Computed values

DFT-PBEsol run on Ni₃Zn₃Ge₂ in Pm, +1.5% isotropic strain within the (001) plane finished: a = 4.499 Å, b-axis lattice constant = 4.267 Å, c lattice constant = 5.268 Å, ρ = 8.496 g/cm3, mean nearest-neighbour distance = 2.517 Å, smallest first-neighbour distance of nickel = 2.513 Å
DFT (r2SCAN) run on Ta₃Zr₂C₅ in I4/mmm finished: electronic DOS in a window of about ±0.2 eV centered on the Fermi energy = 0.282 states/eV per atom
PET-OMat-S (machine-learned potential) run on Mg₂SnGeO₆ in R3 finished: lowest zone-center optical phonon frequency (negative if imaginary) = 195.8 cm⁻¹
DFT-PBEsol run on W₄FeNiB₄ in C2/m finished: volume = 10.2 Å3/atom